Simulation summary

| Compound | Symmetry | Method | Result |
|---|---|---|---|
| trigonal Ca3Ni2Cu2P4 | P-3m1 | r2SCAN meta-GGA | reflectance at 450 nm 31 %; reflectance at 550 nm 34 %; reflectance at 633 nm 41 %; reflectance at 650 nm 43 % |
| ZnCr2F12 | P-1 | r²SCAN+U+rVV10 | total magnetic moment per atom 0.1 Bohr magnetons per atom |
| Y4Zr3O12 | P-1 | r2SCAN meta-GGA | elastic stiffness constant C24 8.6 GPa; elastic stiffness constant C25 -9.1 GPa; elastic stiffness constant C26 -0.7 GPa; elastic stiffness constant C34 2.7 GPa; elastic stiffness constant C35 19.9 GPa; elastic stiffness constant C36 -14.0 GPa |
| monoclinic Mn(NH3)2Cl2 | C2/m | r²SCAN+U+rVV10 | mean Mn spin magnetic moment including the spin polarization it induces 5 Bohr magnetons |
| orthorhombic Ba3PN | Pmc21 | r²SCAN with spin–orbit coupling | spin splitting of the valence band 63 meV; magnitude of the conduction-band spin splitting 0.00 meV |
| triclinic C8H10BaN4O8 | P-1 | r²SCAN+rVV10 | conduction-band effective mass 2.40 mₑ |
| β-antimony tribromide | - | r²SCAN+rVV10 | calculated lowest direct bandgap 3.40 eV; calculated band gap including spin-orbit coupling 3.14 eV |
| tetragonal La2YAg5 | I4/mmm | r2SCAN meta-GGA | Ag 4d orbital occupancy per atom 9.8; occupied Ag 4d band centre relative to EF -5.01 eV |
| tetragonal SrAmTiO4 | I4mm | r²SCAN+U | in-plane electron effective mass m*ab 1.3 mₑ |
| hexagonal RbAgSe | P63/mmc | r²SCAN with spin–orbit coupling | spin splitting of the valence band 0.00 meV; coefficient α of the SOC-induced valence-band spin splitting 0.00 eV Å; magnitude of the conduction-band spin splitting 0.00 meV; coefficient α of the linear-in-k spin splitting in the conduction band 0.00 eV Å |
| monoclinic sodium hexatitanate | C2/m | r2SCAN meta-GGA | energy separation between the two highest valence bands 0.00 eV |
| tetragonal LaPoCl | P4/nmm | r²SCAN+rVV10 | enthalpy of formation -2.2 eV/atom |